crystal	space group	system	theory	remark	result	expt.
CaZrO3	R-3c	on the lattice of SrZrO3	DFT (PBEsol)	-	calculated direct band gap 3.628 eV	-
AlB2-type ScB2	-	-	TM	-	DOS near EF (about ±0.2 eV) 0.301 states/eV per atom; average Fermi velocity 6.178 10⁵ m/s	-
tetragonal Ca2Ba2P2O	I4/mmm, no. 139	in the Ba2Ca2As2O lattice	SCAN	-	calculated Eg 0.96 eV	-
cubic ZnRuHf2	Fm-3m, no. 225	-	DFT (PBEsol)	-	volume per atom 17.1 A^3/atom	-
trigonal Cd2BaO3	P-3m1, no. 164	-	PET-OMAD-S (machine-learned potential)	-	modulus of rigidity (Hill average) 37.35 GPa; Young's modulus (Voigt–Reuss–Hill average) 100.9 GPa; C11 169.6 GPa; C12 98.71 GPa; C13 79.32 GPa; C33 160.5 GPa	-
triclinic FeInF6	P-1, no. 2	-	r²SCAN+rVV10	doubtful	electron band mass 8.52 m0	-
tetragonal AuPtPd2	P4/mmm, no. 123	-	optB86b-vdW	without LO-TO splitting	highest Γ-point phonon frequency 198 cm^-1	-
orthorhombic ScSbO4	Cmmm, no. 65	+0.8% uniaxial deformation along [010]	DFT-LDA	-	calculated direct band gap 1.577 eV	-
orthorhombic AlYO3	Imma, no. 74	-	r²SCAN+D3(BJ)-ATM	-	static k value 21.6	AlYO3 (Pnma): static permittivity = 16 (298 K)
tetragonal AlNi2Mg	P4/mmm, no. 123	-	hybrid DFT (HSE06)	-	DOS near EF (about ±0.4 eV) 0.367 states/eV per atom	-
orthorhombic SnAg2	Cmcm, no. 63	-	r²SCAN+SOC	-	DOS near EF (about ±0.4 eV) 0.272 states/eV per atom	-
tetragonal SnIn4GeS2	I-4, no. 82	-	DFT-LDA	-	transverse wave speed cT in a polycrystalline solid 1.943 km s⁻¹; Debye temperature (elastic) 213.3 K	-
cubic Cu4AuEr	F-43m, no. 216	-	rMS-RPBEl	-	magnetization M 0.45 μ_B/atom	-
Mn5Ga	Cmmm	-	DFT (PBEsol)	-	DOS near EF (about ±0.2 eV) 0.991 states/eV per atom; spin polarization near EF 38.29 %; modulus of rigidity (Hill average) 100.9 GPa; Young's modulus (Voigt–Reuss–Hill average) 263.4 GPa; largest single-site spin moment (m_max) 2.633 μB; ν (Hill average) 0.305	-
tetragonal GaRh2B2	I4/mmm, no. 139	-	vdW-DF-C09	-	DOS near EF (about ±0.2 eV) 0.327 states/eV per atom	-
cubic Mn4TiSc	F-43m, no. 216	-	optB88-vdW	-	ΔHf -0.25 eV/atom	-
rhombohedral Ca4As2BrI	R-3m, no. 166	+4.5% shear, axes [11-20] and [1-100]	hybrid DFT (HSE06)	-	calculated direct band gap 2.299 eV	-
tetragonal ZnRuZrHf	I4/mmm, no. 139	-	r²SCAN+SOC	-	ΔHf -0.51 eV/atom	-
Sc2YN3	P21/m	-	DFT (r2SCAN)	without LO-TO splitting	highest Γ-point phonon frequency 638 cm^-1	-
rhombohedral KScTe2	R3m, no. 160	-	DFT (PBEsol)	-	electron band mass 0.76 m0	-
VReSb4	Cm	-	hybrid DFT (HSE06)	-	volume per atom 20.3 A^3/atom	-
monoclinic Y4O4IBr3	Cm, no. 8	-	r²SCAN+D3(BJ)	-	volume per atom 21.7 A^3/atom	-
trigonal CuZnLaCa	P3m1, no. 156	-	hybrid DFT (HSE06)	doubtful	average Fermi velocity 2.853 10⁵ m/s	-
tetragonal In2LiSbS2	I-4m2, no. 119	-	DFT (r2SCAN)	doubtful	hole conductivity effective mass (directional harmonic mean) 0.193 m0	-